Simulation summary

Calculations on a single Au impurity atom in fluorosilicate glass (FSG) (SiOF) with 7% F (net charge 0, mean of per-cell minimum-energy sites) with r²SCAN (remark: not checked against measurements; the glass is a bond-switching model) yield a solution energy with bulk gold as the reference state of 3.06 eV and an insertion energy relative to an isolated Au atom of -0.37 eV.